First-principles data

At the RPBE against the same mixture relaxed again level, Mo20FeSi42 in P2 (compare: mixture) shows a RPBE formation energy with respect to the mixture of competing phases of 45 meV/atom. According to RPBE against the same mixture relaxed again, Hf4Pd7Zn4 in P-43m (compare: mixture) has a RPBE formation energy with respect to the mixture of competing phases of 71 meV/atom. At the RPBE against the same mixture relaxed again level, BaIrSi3 in I4mm (compare: mixture) shows a RPBE formation energy with respect to the mixture of competing phases of 42 meV/atom. According to RPBE against the same mixture relaxed again, Ba3Cu4Si2 in Cmmm (compare: mixture) has a RPBE formation energy with respect to the mixture of competing phases of 60 meV/atom.